RPBE-D3//r2SCAN+rVV10 predicts that atomic H adsorbed on bare bixbyite Y2O3(111) (surface coverage 0.52 /nm²) (remark: not checked against measurements) has a ΔE_ads (negative means binding) of -1.81 eV and an adsorption energy E_ads, with ½ E(H2) as the adsorbate reference of 0.48 eV.